{"compound": "hexagonal AlMoTi2C2", "space_group": "P63mc", "method": "PBEsol", "frequency of the lowest Γ-point optical mode (negative values denote imaginary frequencies) [cm^-1]": 73.32, "ρph(300 K) in the ab plane [micro-ohm cm]": 30.55, "phonon-limited electrical resistivity ρc at 300 K [micro-ohm cm]": 65.70, "total EPC strength λ": 0.289, "electronic MFP λe (T = 300 K) [nm]": 5.872}